First-principles data

Within r2SCAN, Fe3Ni5 in R-3m ((0001) plane strained biaxially by +1.6%, remaining dimensions unchanged) is found to have a DOS within ~0.2 eV of EF of 0.893 states/eV per atom, an electron spin polarization in an energy window around EF of -68.71 %, a highest spin moment of any atom of 2.972 μ_B, a strain energy per atom of 8.026 meV per atom and a mean in-plane stress σ∥ (positive = tensile) of 6.940 GPa.
Within PBEsol, YGe in P6_3/mmc (NiAs-type starting geometry) is found to have a DOS within ~0.2 eV of EF of 0.834 states/eV per atom, an average Fermi velocity of 4.160 10⁵ m/s and a structural energy difference relative to the Cmcm form of 383.1 meV per atom.
Within HISS, RuAl4Ni5 in P3m1 is found to have a DOS within ~0.2 eV of EF of 0.291 states/eV per atom, an electron spin polarization in an energy window around EF of -15.11 % and a highest spin moment of any atom of 1.209 μ_B.
Within HSE06, Fe2WCSn in P4/mmm (+2% biaxial strain in the (001) plane) is found to have a DOS within ~0.2 eV of EF of 0.288 states/eV per atom, an electron spin polarization in an energy window around EF of -78.29 % and a highest spin moment of any atom of 2.521 μ_B.
Within LDA, VNi3Si2 in P-6m2 is found to have a DOS within ~0.2 eV of EF of 0.774 states/eV per atom.
Sc4IrPt2Zn in R-3m was studied in PBEsol, where its DOS within ~0.2 eV of EF equals 0.575 states/eV per atom.
Within rVV10, NbSnS3Se in P3m1 (constrained to the NbPtS3Se lattice) is found to have a DOS within ~0.2 eV of EF of 0.374 states/eV per atom.
Within PBEsol+SOC, L12 Ni3Sn in Pm-3m (+1% biaxial strain in the (001) plane, other dimensions held) (remark: doubtful: the average over energy may be far from the value at the Fermi level itself, and can even change the other way) is found to have a DOS within ~0.2 eV of EF of 0.721 states/eV per atom.
PbFe2F6 in P-31m was studied in MS-PBEl, where its DOS within ~0.2 eV of EF equals 0.908 states/eV per atom, its electron spin polarization in an energy window around EF equals -100 % and its highest spin moment of any atom equals 3.715 μ_B.
SrCoNi4 in P-6m2 (constrained to the SrPtNi4 lattice) was studied in r2SCAN, where its DOS within ~0.2 eV of EF equals 1.194 states/eV per atom, its electron spin polarization in an energy window around EF equals -77.48 % and its highest spin moment of any atom equals 2.024 μ_B.
MgIrRuNiC in Pmmm was studied in r2SCAN, where its DOS within ~0.2 eV of EF equals 0.801 states/eV per atom, its Voigt–Reuss–Hill shear modulus equals 104.9 GPa, its aggregate Young's modulus Y (VRH) equals 272.9 GPa, its νH equals 0.300, its longitudinal wave speed cL in a polycrystal equals 5.951 km s⁻¹ and its polycrystalline shear wave velocity equals 3.179 km s⁻¹.
Within r2SCAN+D3(BJ), Al5PAs4 in R-3m (+3.6% uniaxial deformation along [0001], cell otherwise fixed) is found to have a DOS within ~0.2 eV of EF of 0.319 states/eV per atom.
Within TM, Nb4Re in I4/m is found to have a DOS within ~0.2 eV of EF of 0.850 states/eV per atom.
Hf2VS6 in R-3 was studied in r2SCAN+D3(BJ), where its DOS within ~0.2 eV of EF equals 0.489 states/eV per atom, its electron spin polarization in an energy window around EF equals 96.63 % and its highest spin moment of any atom equals 1.231 μ_B.
CaAuHg3 in I4mm was studied in PBEsol, where its DOS within ~0.2 eV of EF equals 0.431 states/eV per atom, its c11 equals 56.62 GPa, its c12 equals 59.13 GPa, its c13 equals 50.69 GPa, its c33 equals 96.63 GPa and its c44 equals 14.04 GPa.
Within revTPSS, Nb3MoRu2 in P4/mmm ((001) plane strained biaxially by +2%, remaining dimensions unchanged) is found to have a DOS within ~0.2 eV of EF of 0.822 states/eV per atom.
ReSSe in Cm was studied in r2SCAN+D3(BJ), where its DOS within ~0.2 eV of EF equals 0.247 states/eV per atom.
Within mBEEF, FePdNi in P-6m2 is found to have a DOS within ~0.2 eV of EF of 0.782 states/eV per atom, an average Fermi velocity of 3.571 10⁵ m/s, an electron spin polarization in an energy window around EF of -68.16 %, a highest spin moment of any atom of 3.126 μ_B and a structural energy difference relative to the C2/m form of 68.06 meV per atom.
Within r2SCAN, La2Ni3 in Cmce (+2% uniaxial deformation along [001], cell otherwise fixed) is found to have a DOS within ~0.2 eV of EF of 0.819 states/eV per atom, a strain energy per atom of 2.142 meV per atom and a uniaxial stress (tension positive) of 1.970 GPa.
TiCo in Pm-3m ((110) plane strained biaxially by +2%, remaining dimensions unchanged) was studied in rev-vdW-DF2, where its DOS within ~0.2 eV of EF equals 1.217 states/eV per atom, its average Fermi velocity equals 3.064 10⁵ m/s, its electron spin polarization in an energy window around EF equals 10.20 % and its highest spin moment of any atom equals 0.739 μ_B.
Sc2CuIn3 in P3m1 was studied in LDA, where its DOS within ~0.2 eV of EF equals 0.273 states/eV per atom.
PtPd in Pmmn was studied in LDA, where its DOS within ~0.2 eV of EF equals 1.935 states/eV per atom and its average Fermi velocity equals 2.734 10⁵ m/s.
Within rMS-RPBEl, L12 TaCo3 (uniaxially strained by -3% along [111]) is found to have a DOS within ~0.2 eV of EF of 0.651 states/eV per atom, an average Fermi velocity of 3.082 10⁵ m/s, a strain energy per atom of 16.36 meV per atom and a uniaxial stress (tension positive) of -14.95 GPa.
Within LDA, Ta5V3 in P4/mmm is found to have a DOS within ~0.2 eV of EF of 1.613 states/eV per atom.
Within PBEsol, Lu3PdNi2 in P4/mmm (+1% biaxial strain in the (100) plane) is found to have a DOS within ~0.2 eV of EF of 0.611 states/eV per atom, a strain energy per atom of 1.723 meV per atom and a mean in-plane stress σ∥ (positive = tensile) of 1.728 GPa.
Mg2Zr2Mn in I4/mmm was studied in LAK, where its DOS within ~0.2 eV of EF equals 0.656 states/eV per atom.
SrNiPdSi in R3m was studied in r2SCAN-L, where its DOS within ~0.2 eV of EF equals 0.556 states/eV per atom and its average Fermi velocity equals 5.771 10⁵ m/s.
TiHgS2 in R-3m was studied in M11-L, where its DOS within ~0.2 eV of EF equals 0.460 states/eV per atom and its average Fermi velocity equals 2.734 10⁵ m/s.
Nb3Fe2Cu in P4/mmm (constrained to the Hf3Fe2Cu lattice) was studied in r2SCAN, where its DOS within ~0.2 eV of EF equals 0.979 states/eV per atom, its electron spin polarization in an energy window around EF equals 19.11 % and its highest spin moment of any atom equals 2.112 μ_B.
W3MoSi2 in Fmm2 (on the lattice of Ta3MoSi2) was studied in LDA, where its DOS within ~0.2 eV of EF equals 0.691 states/eV per atom.
C40 vanadium disilicide (uniaxially strained by -2% along [0001]) was studied in MVS, where its DOS within ~0.2 eV of EF equals 0.464 states/eV per atom.
PtPdIn4 in P4/mmm was studied in r2SCAN, where its DOS within ~0.2 eV of EF equals 0.379 states/eV per atom.